Computed values

DFT-PBEsol predicts that Pt2Ni3Cu5 in P-6m2 has a cell parameter a of 2.591 Å and a c of 20.74 Å.